Simulation summary

Task: estimate the r²SCAN+rVV10 + harmonic transition-state theory on rescaled r²SCAN geometries and vibrations result for P migration by the interstitial mechanism in W in Im-3m (under 1 bar each of PH3 and H2, as if the solution stayed dilute and no compound formed) (remark: not checked against measurements; the barrier differs much at the rougher settings that chose the path).
Answer: log10 of the permeability in atoms/(m s) (100 °C) -60.0, log10 of the permeability in atoms/(m s) (400 °C) -23.4 and log10 of the permeability in atoms/(m s) (800 °C) -6.2